Task: estimate the one-shot HSE06 on r²SCAN+rVV10 orbitals and geometries result for an m-ZrO2 (-111) slab in vacuum (P21/c, 8 cation layers) (clean slab) (remark: not checked against measurements; the k-mesh can miss a band edge).
Answer: mean ionization potential (IP) of the top and bottom surfaces 7.60 eV, mean electron affinity of the two faces 2.55 eV and theoretical band gap (counting any surface states) 5.05 eV

Task: estimate the r²SCAN+rVV10 result for a free-standing (001) film of 6 cation layers cut from polar orthorhombic (Pca21) Hf0.5Zr0.5O2 (polar axis c, Hf and Zr in alternate planes, 1×2 cell, with 3 × (OH⁻ added on the positive face and H⁺ added on the negative face) per 53 Å² cell) (remark: not checked against measurements; sensitive to the arrangement of H; the k-mesh can miss a band edge).
Answer: ionisation energy E_I on the P+ side 7.12 eV, IP on the negative side of the polarization 6.46 eV, electron affinity (EA) on the face with positive polarisation charge 2.82 eV, depth of the conduction band minimum below the vacuum level of the negative polar face 2.16 eV and theoretical band gap (counting any surface states) 4.30 eV

Task: estimate the HSE06 on r²SCAN+rVV10 geometries result for a free-standing (110) film of 6 cation layers cut from polar orthorhombic (Pca21) HfO2 (polar axis c, bare) (remark: this method missed its lab check; the k-mesh can miss a band edge).
Answer: E_vac − E_VBM(bulk) averaged over both surfaces 6.93 eV